Computed values

We ran r2SCAN on CuAl2-type Ta2Ni (space group I4/mcm) (-1.5% biaxial strain in the (001) plane) and found that its frequency of the lowest Γ-point optical mode (negative values denote imaginary frequencies) is 83.79 cm-1. When orthorhombic Ag2CdHfS2Te2 (space group Fmm2, #42) is calculated with r2SCAN, the frequency of the lowest Γ-point optical mode (negative values denote imaginary frequencies) is 29.33 cm-1.